Crystal, System, Functional, Remark, O 1s XPS binding energy referred to the vacuum level of the surface before adsorption and calibrated to a single measured peak [eV], Oxygen 1s core-electron binding energy shift (ΔCEBE) from the same level in the substrate [eV], Initial-state contribution to the O 1s core-level shift relative to the substrate peak [eV], Core-hole screening contribution to the O 1s BE shift relative to the substrate signal [eV]
α-cristobalite SiO2(101) with 4.9 single silanols per nm², "surface O atom (bonded to Si, and to Si of the adsorbate; 0.4 Å below the adsorbate-free surface's top heavy atom) beside the adsorbed product of the step Si-O-H* + HfCl4 → Si-O-HfCl3* + HCl (earlier: SiCl4 binds at O-H and loses Cl as HCl, then H2O replaces the grafted group's Cl with OH, releasing HCl (three times)), coverage 0.61 per nm²", r2SCAN ΔSCF on r2SCAN+rVV10 geometries, "its lab check passed, but had no case like this; the product may have lower forms", 537.84, -0.13, -0.19, 0.06